Calculated properties

[PET-MAD-S 1.6 (machine-learned potential)] Rb2TaCl6 (Fm-3m), (111) surface, 5.7 Å film: surface formation energy = 0.09 J m-2